Calculated properties

TiPtPd (Pnma, orthorhombic), point defect Mg_Ti, on 1 of 8 sublattice sites by PET-OMat-S (machine-learned potential) → substitutional energy 0.67 eV
SnSiN2 (Ima2) by r2SCAN (remark: doubtful) → directional harmonic mean hole mass ⟨1/mh*⟩⁻¹ 0.483 m_0